Calculated properties

We ran PBEsol on HSE06 geometries on an O-site vacancy next to a C atom occupying an O lattice site (V_O–C_O) in monoclinic zirconium(IV) oxide (P2₁/c, no. 14) (charge -1, spin 1/2, on the O site with 4 Zr at a mean 2.21 Å and the O site with 3 Zr at a mean 2.09 Å, about C1 symmetry, nucleus: Zr with 5 O at 2.07 to 2.32 Å and 1 C at 2.10 Å, 3.47 Å from the atom with the most spin) (remark: not checked against measurements) and found that its quadrupole interaction constant eQV_zz/h for zirconium-91 is 44.0 MHz.
When a Ti atom occupying a Hf lattice site (Ti_Hf) in monoclinic HfZrO₄ (hafnium zirconate) (Pc, no. 7) (polar orthorhombic phase, Hf and Zr in alternate (001) planes, charge +2, spin 1, about C1 symmetry, nucleus: Zr with 7 O at 2.10 to 2.23 Å, 2.19 Å from the atom with the most spin) is calculated with DD-PBE0 on HSE06 geometries (remark: not checked against measurements; a lower, rearranged state exists; the sign means little, as η is near 1), the quadrupole interaction constant eQV_zz/h for zirconium-91 is 17.6 MHz.